Task: estimate the r2SCAN+rVV10 result for a bilayer of WSSe (Se-W-S from the bottom) on MoSe2 with its upper layer shifted 5/6 of the cell's long diagonal from AbA AcA stacking (sites lettered from the bottom, anions in capitals, strained to a common lattice, AbA BaB is at 1/3) (remark: not checked against measurements).
Answer: stacking energy relative to AbA BaB 49.48 meV per unit cell, vdW gap d_vdW (atomic plane to atomic plane) 3.645 Å and potential step ΔV (upper minus lower vacuum) -678.6 mV

Task: estimate the LDA result for an antiparallel bilayer of WS2 midway between AbA BaB and AbA CbC stacking (sites lettered from the bottom, anions in capitals) (remark: not checked against measurements).
Answer: stacking energy relative to AbA BaB 27.55 meV per unit cell and vdW gap d_vdW (atomic plane to atomic plane) 3.119 Å

Task: estimate the r2SCAN+rVV10 result for a bilayer of WSSe (S-W-Se from the bottom) with its upper layer shifted 5/12 of the cell's long diagonal from AbA AcA stacking (sites lettered from the bottom, anions in capitals, AbA BaB is at 1/3) (remark: not checked against measurements).
Answer: stacking energy relative to AbA BaB 9.95 meV per unit cell, vdW gap d_vdW (atomic plane to atomic plane) 3.262 Å and potential step ΔV (upper minus lower vacuum) 1369.3 mV

Task: estimate the HSE06-D3(BJ) on r2SCAN+rVV10 geometries result for an antiparallel bilayer of MoSe2 in AbA AcA stacking (sites lettered from the bottom, anions in capitals) (remark: not checked against measurements; sensitive to the layer spacing, which this method didn't relax).
Answer: stacking energy relative to AbA BaB 133.85 meV per unit cell

Q: What does r2SCAN+rVV10 give for a bilayer of H-WSTe (S-W-Te from the bottom) on WSe2 with its upper layer shifted 1/6 of the cell's long diagonal from AbA AcA stacking (sites lettered from the bottom, anions in capitals, strained to a common lattice, AbA BaB is at 1/3) (remark: not checked against measurements)?
A: The stacking energy relative to AbA BaB is 46.25 meV per unit cell, the vdW gap d_vdW (atomic plane to atomic plane) is 3.504 Å and the potential step ΔV (upper minus lower vacuum) is 1415.2 mV.

Task: estimate the r2SCAN+rVV10 result for a bilayer of MoSSe (S-Mo-Se from the bottom) on MoSSe (Se-Mo-S from the bottom) with its upper layer shifted 5/6 of the cell's long diagonal from AbA AcA stacking (sites lettered from the bottom, anions in capitals, AbA BaB is at 1/3) (remark: not checked against measurements).
Answer: stacking energy relative to AbA BaB 46.86 meV per unit cell and vdW gap d_vdW (atomic plane to atomic plane) 3.439 Å

Q: What does RPA@PBEsol on r2SCAN+rVV10 geometries give for a bilayer of WSSe (S-W-Se from the bottom) on WSe2 in AbA CbC stacking (sites lettered from the bottom, anions in capitals, strained to a common lattice) (remark: not checked against measurements; sensitive to the layer spacing, which this method didn't relax)?
A: The stacking energy relative to AbA BaB is 18.95 meV per unit cell.

Task: estimate the optB86b-vdW result for an antiparallel bilayer of WS2 on MoS2 midway between AbA BaB and AbA CbC stacking (sites lettered from the bottom, anions in capitals, strained to a common lattice) (remark: not checked against measurements; sensitive to the choice of valence shells).
Answer: stacking energy relative to AbA BaB 20.42 meV per unit cell and vdW gap d_vdW (atomic plane to atomic plane) 3.192 Å